formula & symmetry & system & functional & closest I···I contact [Å] & smallest separation between any iodine atom and its nearest tantalum neighbour [Å] & closest Ta···Ta contact [Å] \\
\hline
Ta & Im-3m & randomly placed I atoms on Ta sites, 3.0 per 100 lattice sites & PBEsol & 3.31 & 2.74 & 2.74 \\